Calculated properties

DFT (r2SCAN) gives Ba4Bi3O10 (0 0 1) in I4/mmm (O-terminated, with Ba beneath) an E_vac − EF of 2.47 eV.

DFT (r2SCAN) gives SrRh2Ga2 (0 0 1) in Fddd (Rh-terminated, with SrGa2 beneath) an E_vac − EF of 3.35 eV.

DFT (r2SCAN) gives C15b ZrCu5 (1 1 0) (terminated by 2 Cu, with ZrCu3 beneath) an E_vac − EF of 4.49 eV.

DFT (r2SCAN) gives Ti2Bi (1 0 1) in I4/mmm (terminated by a half-occupied layer of Bi, with Ti beneath) an E_vac − EF of 4.04 eV.

DFT (r2SCAN) gives the (010) surface of Ba2Zr6O13 in C2/m (ending in Ba2Zr6O13 over Ba2Zr6O13) an E_vac − EF of 1.73 eV.

r2SCAN+rVV10 predicts that AgInTeSe (10-11) in R3m (terminated by a half-occupied layer of Te, with In beneath) has an E_vac − EF of 4.43 eV.

DFT (r2SCAN) gives LaPt2Sn2 (1 0 0) in P21/m (Sn-terminated, with PtSn beneath) an E_vac − EF of 4.14 eV.

DFT (r2SCAN) gives the (0001) surface of Lu2CoAl3 in P63/mmc (ending in 3 Al over Lu) an E_vac − EF of 4.62 eV.

DFT (r2SCAN) predicts that Y3Ir (0 0 1) in Pnma (terminated by 2 Y, with Y beneath) has an E_vac − EF of 2.73 eV.

DFT (r2SCAN) predicts that Ca5Ni15B4 (10-11) in P63/mmc (CaNi-terminated, with B beneath) has an E_vac − EF of 3.62 eV.

DFT (r2SCAN) predicts that the (101) surface of Rh2FeSn in I4/mmm (ending in Sn over Rh) has an E_vac − EF of 4.46 eV.

DFT (r2SCAN) predicts that Co2FeAl (0 0 1) in P4/mmm (Al-terminated, with Co beneath) has an E_vac − EF of 3.78 eV.

DFT (r2SCAN) predicts that Hf2Hg (0 0 1) in I4/mmm (Hg-terminated, with Hf beneath) has an E_vac − EF of 4.13 eV.

DFT (r2SCAN) predicts that FeRh4Si2 (01-12) in R-3m (terminated by a half-occupied layer of Fe, with 2 Rh beneath) has an E_vac − EF of 4.21 eV.

DFT (r2SCAN) gives Magnéli phase V5O9 (1 0 -2) (terminated by 2 O, with 2 O and O beneath) an E_vac − EF of 5.38 eV.

DFT (r2SCAN) predicts that Nb2CS MAX phase (10-11) (Nb-terminated, with C beneath) has an E_vac − EF of 3.51 eV.